Formula & Symmetry & Case & Method & Remark & Result \\
\hline
lanthanum–lutetium neutral-atom pair in isolation & - & lowest electronic state found, relative to the separate atoms & scalar-relativistic LDA & not checked against measurements & E$_{int}$ at R = 0.4 Å 8472.6 eV; E$_{int}$ at R = 0.45 Å 5824.1 eV; E$_{int}$ at R = 0.5 Å 4139.0 eV; E$_{int}$ at R = 0.6 Å 2239.2 eV; E$_{int}$ at R = 0.7 Å 1264.8 eV; E$_{int}$ at R = 0.8 Å 743.9 eV \\
amorphous In-Ga mixed oxide with a molar In-to-Ga ratio of 3:1 & - & In atom (neighbours O at 2.04, 2.06, 2.07 and 2.07 Å; nearest metal In at 3.42 Å; 2.53 Å from the defect) at an O vacancy (charge +1; the missing O was bonded to 2 In and 1 Ga; nearest metals Ga at 1.8 Å, In at 2.5 Å, In at 2.6 Å, Ga at 2.9 Å and In at 3.6 Å) & LAK on r2SCAN geometries & not checked against measurements; a learned potential made the glass; it may ionize in a larger cell; the isotropic part lacks core polarization; this form is never the stable one in HSE06 & ¹¹⁵In isotropic hyperfine coupling constant 50.0 MHz; smallest-magnitude eigenvalue of the In-115 hyperfine matrix 42.0 MHz; principal hyperfine parameter A$_{ii}$ of ¹¹⁵In (second largest in magnitude) 44.0 MHz; principal hyperfine parameter A$_{ii}$ of ¹¹⁵In (largest in magnitude) 64.0 MHz \\
Ru & No. 194 & free-standing 0.7 nm thick (10-10) film, 6 atomic layers, both faces Ru-terminated and cut 0.78 Å above the next layer, with 8.7 H atoms/nm² adsorbed in an ordered layer on the top face & DFT-r2SCAN & magnetic here, unlike the bulk, perhaps spuriously & optimized spacing between layers 1 and 2, counted from the top surface 0.731 angstrom; optimized spacing between layers 2 and 3, counted from the top surface 1.598 angstrom; optimized spacing between layers 3 and 4, counted from the top surface 0.712 angstrom \\
Ir_4/TiO$_{2}$(110) (rutile, clean surface) & - & lowest flat-lying form & r2SCAN+rVV10 & depends on the slab's thickness & r$_{min}$(Ir-Ir) within the cluster 2.34 angstrom; d$_{min}$(O_surf) 2.14 angstrom; total Bader charge of the cluster 0.72 e; μ$_{spin}$(cluster), Hirshfeld 0.2 Bohr magnetons; binding energy of the cluster to the surface, relative to the free cluster in the same frozen geometry (positive if bound) 5.88 eV \\
a-SiO$_{2}$ with 4.1 OH/nm² & - & etch step (*O)3SiF + H2O(g) → (*O)2SiF(OH) + *OH (H2O breaking the Si-O back bond), at a site where one Si atom starts bonded to F at 1.58, O at 1.60, O at 1.61, O at 1.64 Å, 1.45 nm² cell & ωB97M-V//r2SCAN+rVV10 & r2SCAN+rVV10 missed its lab check on barriers; a higher saddle may lie on the way; one patch of a glass that a learned potential made; one site of one small amorphous model; the reference surface relaxed to a lower form; the surface is metastable, as it has a lower form & E(TS) − E(adsorbed state) 1.37 eV; saddle-point energy relative to the separated reactants 0.74 eV; activation barrier in the reverse direction 2.05 eV \\
zinc blende InAs & No. 216 & Fe in an interstitial position & r2SCAN+rVV10 & - & minimum Fe–As interatomic distance in charge state +2 2.55 angstrom; minimum Fe–As interatomic distance in charge state +1 2.55 angstrom \\
gaseous (tert-butylimido)tris(diethylamido)tantalum (Ta(NtBu)(NEt2)3) & - & C atom (bonded to 3 H and C; C-C 1.53 Å; one of 3 alike), isolated molecule & r2SCAN+rVV10 & - & r(C-H) 1.09 angstrom \\
amorphous-phase Ga$_{2}$O$_{3}$ & - & O atom (bonded to 3 Ga; 3.07 Å from the defect) at interstitial H (charge -1; as H on metal; nearest metals Ga at 1.5 Å, Ga at 2.9 Å, Ga at 2.9 Å, Ga at 3.0 Å and Ga at 3.3 Å) & DFT-r2SCAN & not checked against measurements; a learned potential made the glass; usually not the lowest form at this charge; without the cell's charged background, about 0.2 eV higher per unit of positive charge; with the core hole its sign may differ & O 1s binding energy shift in the initial-state approximation, relative to the O mean in the pristine film -0.13 eV; defect-induced initial-state shift in the O 1s binding energy of the same atom -0.22 eV \\
gaseous HfCl3(OPh) & - & name: trichloro(phenoxo)hafnium & r2SCAN-D4//ωB97X-D3(BJ) & not checked against measurements & IP_vert 8.73 eV; IP_ad 8.37 eV; EA (vertical) 0.29 eV; adiabatic electron affinity 0.94 eV; VDE of the anion 2.32 eV \\
($\bar{1}$11) facet of monoclinic HfO$_{2}$ hydroxylated to 2.3 terminal and 2.3 bridging OH sites per nm² & - & band of the O-H stretch of hydrogen-bonded OH bonded to two Hf (the higher in wavenumber of 2 such; one mode per cell) at the reacting site after the step O-H* + WF6 → O-WF5* + HF, 1.3 nm² cell & DFT-PBEsol & such values missed their lab check in r2SCAN+rVV10; the product may have lower forms & vibrational frequency in the harmonic approximation 3344 cm^-1 \\
O at an interstitial site in amorphous In-Ga oxide (In:Ga = 1:2 at. ratio) & - & charge -1, with O bonded to Ga at 1.96 Å, In at 2.12 Å, In at 2.17 Å & DFT-r2SCAN & a learned potential made the glass & net Bader charge of that oxygen atom -1.04 e \\
dissociative attachment process e + CFBrI → F⁻ + CBrI in the gas phase & - & - & B2GP-PLYP-D3(BJ)//ωB97X-D3(BJ) & not checked against measurements & thermochemical onset at 0 K 0.92 eV \\
Al(CH$_{3}$CH(CH$_{2}$)CH$_{3}$)2Cl/IrAl(110) (Al/Ir termination) & - & - & r2SCAN+rVV10//rev-vdW-DF2 & the same calculation in rev-vdW-DF2 missed its lab check; an adsorbate has partly split & ΔE$_{ads}$ (negative for stable adsorption) -2.62 eV; formation energy relative to Al(s), CH$_{4}$(g), HCl(g) and H$_{2}$(g) 2.00 eV \\
zb-ZnO:Be with Be on 4.17% of cation sites & - & stress-free, one quasi-random Zn46Be2O48 cell & HSE06 on r2SCAN+rVV10 geometries & not checked against measurements & total energy difference with respect to the wurtzite phase 21.1 meV per formula unit \\
breaking of the Si-O bond in a cluster model of SiO$_{2}$, Si(OSiH$_{3}$)$_{2}$(OH)-OSiH$_{3}$, by HF with H$_{3}$O⁺ participation in the aqueous phase & - & 3 further explicit waters, etchant at 1 mol/L, its parts already together, associative path & ωB97M-V/SMD//B3LYP-D4 & this method missed its lab check & Gibbs free energy of association of the separated reactants into the reactant complex at 25 °C 26.1 kJ mol⁻¹; G$_{rel}$ of the Si–F bond-forming, H-transfer transition state TS1 (25 °C, zero at separated reactants) 68.4 kJ mol⁻¹; Gibbs free energy at 25 °C of adduct intermediate Int1 referenced to the infinitely separated reactants 50.1 kJ mol⁻¹; Gibbs energy ΔG of transition state 2 (transfer of hydrogen) relative to the infinitely separated reactants at 25 °C 50.9 kJ mol⁻¹; relative Gibbs energy of the adduct INT2 (25 °C, separated reactants as zero) 37.3 kJ mol⁻¹; Gibbs free energy of the product complex relative to the separated reactants at 25 °C 19.1 kJ mol⁻¹ \\
CNH$_{2}$* → CNH* + H* on the Si-terminated (10$\bar{1}$1) surface of hexagonal MoSi$_{2}$ & - & - & r2SCAN+rVV10//rev-vdW-DF2 & not checked against measurements & energy change of the surface reaction, each species adsorbed on its own -0.45 eV \\
yttrium aluminum garnet (Y$_{3}$Al$_{5}$O$_{12}$) & - & B in an interstitial position & DFT-r2SCAN & - & minimum B–O interatomic distance in charge state +3 1.47 angstrom; minimum B–O interatomic distance in charge state +1 1.37 angstrom; minimum B–O interatomic distance in charge state 0 1.40 angstrom \\
gaseous GeF3Cl⁺ & - & doublet, cation of: chlorotrifluorogermane & ωB97X-D3(BJ) & - & E$_{ZPE}$ 0.227 eV; lowest harmonic frequency 85 cm^-1; highest harmonic frequency ω$_{max}$ 866 cm^-1 \\
Au(100) + 0.7 Br/nm² (adsorbed on the bare surface) & - & removal of one surface atom as Au(g), 1.34 nm² cell & rev-vdW-DF2//r2SCAN+rVV10 & not checked against measurements; an upper bound & removal energy at the easiest site found, with any ligands taken from the surface 3.67 eV \\
reaction Mo((CH3)3CN)2(N(CH3)2)2* → Mo((CH3)3CN)(N(CH3)2)2* + (CH3)3CN* on Mo(110) precovered with 3.4 C2H5 per nm² & - & 1.75 nm² cell & RPBE//rev-vdW-DF2 & the layer rearranges into a higher form than its reference, and a lower one may exist; the reactant is unbound in this method, so this means little & E$_{a}$ from the adsorbed reactant 0.63 eV \\
wurtzite AlN & P63mc & Au on Al's site, in its lowest form at each charge & DFT-HSE06 & not checked against measurements & Fermi level above E$_{V}$ at which the stable charge state changes between -1 and -2, for a hydrostatic volume change of -1.5% 2.778 eV; Fermi level above E$_{V}$ at which the stable charge state changes between -1 and -2, for a hydrostatic volume change of +1.5% 2.725 eV; ε(-1/-2) − E$_{VBM}$ at -2% biaxial (001) strain 2.854 eV; ε(-1/-2) − E$_{VBM}$ at +2% biaxial (001) strain 2.588 eV; (-1/-2) charge transition level above the VBM at -1% strain under uniaxial stress along [100], most favorable defect orientation 2.781 eV; (-1/-2) charge transition level above the VBM at +1% strain under uniaxial stress along [100], most favorable defect orientation 2.727 eV \\
intermediate species in the vapor-phase oxidative addition CuCl + SiH$_{4}$ → CuH(SiH$_{3}$)Cl & - & singlet, with both the old and the new bonds & r2SCAN-D4//ωB97X-D3(BJ) & not checked against measurements & relative enthalpy at 298 K (vs. separated reactants) -119.1 kJ mol⁻¹ \\
wurtzite GaN & - & Ni substituting for Ga, neutral, 3 unpaired electrons, 1e20 defects/cm³, averaged over directions & PBEsol (partly with r2SCAN force constants) + T-matrix and Boltzmann transport & the same calculation in r2SCAN missed its lab check; leaves out scattering by the defect's spin or reorientation & lattice thermal conductivity at 300 K with defect scattering from the mass difference only 213 W m⁻¹ K⁻¹; phonon thermal conductivity at 300 K with defect-induced force-constant changes but no mass difference 185 W m⁻¹ K⁻¹ \\
SiCl$_{3}$OC(CH$_{3}$)(CHC(CH$_{3}$)(O))* → SiCl$_{2}$OC(CH$_{3}$)(CHC(CH$_{3}$)(O))* + Cl* on Co/Si-terminated CoSi(100) & - & - & r2SCAN+rVV10//rev-vdW-DF2 & the same calculation in rev-vdW-DF2 missed its lab check; a lower, chelated state may have been missed; the slab's lower magnetic state isn't used & E$_{a}$ from the adsorbed reactant 0.74 eV \\
Si-O cleavage by aqueous acetic acid in a Si(OSiH$_{3}$)$_{3}$-OH cluster representing SiO$_{2}$ & - & 3 further explicit waters, etchant at 1 mol/L, associative path & PBE0-D3(BJ)/SMD//B3LYP-D4 & this method missed its lab check; the change with temperature is unreliable & common logarithm of the transition-state theory (TST) rate per bond per second in 1 molar etchant at 80 °C 0.6 \\
missing O atom with 2 H atoms added, near the boundary of amorphous SiO$_{2}$ on amorphous InGaZnO$_{4}$ & - & 0.8 Å into the amorphous InGaZnO4 from interface 1 & DFT-r2SCAN & one site in one model; a metastable level in HSE06; the passivant doesn't stay bonded at the defect; the same calculation in HSE06 missed its lab check & (+3/+2) charge transition level above the a-InGaZnO$_{4}$ VBM 0.13 eV \\
clean InAs(110) & - & reaction Sb (adatom) + As (top layer) → Sb (top layer) + As (adatom) (an adatom's exchange into the top layer), 1.57 nm² cell & transition-state theory on r2SCAN+rVV10 & not checked against measurements; a lower path may exist & lg(k/s⁻¹) at 400 °C 5.5; lg(k/s⁻¹) at 550 °C 6.8; lg(k/s⁻¹) at 700 °C 7.6 \\
Ca_i in amorphous SiO$_{2}$ & - & charge +2, Fermi level at mid-gap, mean over cells' lowest sites & PBEsol on r2SCAN geometries & not checked against measurements; a learned potential made the glass & incorporation energy with respect to bulk Ca -1.80 eV; solution energy with a gas-phase Ca atom as reference -3.91 eV \\
gaseous CrOCl4 & - & name: tetrachlorooxochromium & ωB97M-V//ωB97X-D3(BJ) & not checked against measurements; spin-contaminated & adiabatic electron affinity 5.29 eV \\
dissociation of Mo(NH$_{2}$)Br$_{4}$* into MoBr$_{4}$* and NH$_{2}$* on Mo/N-terminated β-Mo$_{2}$N(001) & - & - & rev-vdW-DF2 & this method puts whole depositions too far uphill & energy change of the surface reaction, each species adsorbed on its own -0.35 eV \\
BCl$_{3}$ on θ-TaN(0001) capped by one full layer of NH standing in for the next N layer & - & coverage 1.12 per nm², intact & vdW-DF2 & not checked against measurements; an idealized termination; a bond of the surface opens & binding energy to the surface (negative if bound) -0.30 eV \\
biaxially strained (−3.0%) clean Ge(001)-(2×1) & - & reaction SiH4(g) → SiH3* + H* (dissociative adsorption) at the two atoms of one dimer (bare Ge and bare Ge), 2.41 nm² cell & r2SCAN+rVV10 & - & ΔZPE‡ (transition state minus adsorbed state) -0.04 eV; zero-point energy correction to the transition-state energy relative to the separated reactants -0.01 eV; zero-point vibrational contribution to ΔE$_{ads}$ in the pre-reaction state 0.03 eV; ΔE$_{ZPE}$ of the product state, referenced to the separated reactants 0.04 eV \\